Task: estimate the DD-PBE0 on HSE06 geometries result for the F_{i}-Ba_{Hf} associate in baddeleyite-type hafnium(IV) oxide (q = 0, S = 1/2, approximately C1 symmetry) (remark: a lower, rearranged state exists).
Answer: summed spin population Σρ(Ba) 0.04 electrons, summed spin population Σρ(F) 0.00 electrons, summed spin population Σρ(Hf) -0.03 electrons and summed spin population Σρ(O) 0.99 electrons